DFT results

compound	symmetry	case	theory	remark	result
4H-SiC	P63mc	Zn on Si's site, 4H polytype, hexagonal (h) Si site, neutral, 2 unpaired electrons, 1e20 defects/cm³	PBEsol (partly with r²SCAN force constants) + T-matrix and Boltzmann transport	the same calculation in r2SCAN missed its lab check; leaves out scattering by the defect's spin or reorientation; rough, as its electronic state depends on the k-points; sensitive to a small gap between the defect's levels	average phonon-defect scattering rate at 2 THz due to the mass difference only 0.16 ns⁻¹; average phonon-defect scattering rate at 3 THz due to the mass difference only 1.0 ns⁻¹; average phonon-defect scattering rate at 4 THz due to the mass difference only 4.5 ns⁻¹; average phonon-defect scattering rate at 6 THz due to the mass difference only 78 ns⁻¹; average phonon-defect scattering rate at 8 THz due to the mass difference only 94 ns⁻¹; average phonon-defect scattering rate at 12 THz due to the mass difference only 48 ns⁻¹
α-gallium(III) oxide	R-3c, #167	As_O defect, q = -1, defect density 1×10²⁰ cm⁻³, without phonon-carrier scattering	r²SCAN + T-matrix and Boltzmann transport	this method missed its lab check on dopants that give free carriers	average phonon-defect scattering rate at 1.5 THz due to the mass difference only 0.18 ns⁻¹; average phonon-defect scattering rate at 2 THz due to the mass difference only 0.61 ns⁻¹; average phonon-defect scattering rate at 3 THz due to the mass difference only 4.1 ns⁻¹; average phonon-defect scattering rate at 4 THz due to the mass difference only 12 ns⁻¹; average phonon-defect scattering rate at 6 THz due to the mass difference only 18 ns⁻¹; average phonon-defect scattering rate at 8 THz due to the mass difference only 18 ns⁻¹
sapphire (aluminum oxide)	-	Pd_Al defect, q = +1, defect density 1×10²⁰ cm⁻³, without phonon-carrier scattering	HSE06 (partly with r²SCAN force constants) + T-matrix and Boltzmann transport	the same calculation in r2SCAN missed its lab check on dopants that give free carriers	average phonon-defect scattering rate at 2 THz due to the mass difference only 0.84 ns⁻¹; average phonon-defect scattering rate at 3 THz due to the mass difference only 6.9 ns⁻¹; average phonon-defect scattering rate at 4 THz due to the mass difference only 54 ns⁻¹; average phonon-defect scattering rate at 6 THz due to the mass difference only 170 ns⁻¹; average phonon-defect scattering rate at 8 THz due to the mass difference only 78 ns⁻¹; average phonon-defect scattering rate at 12 THz due to the mass difference only 41 ns⁻¹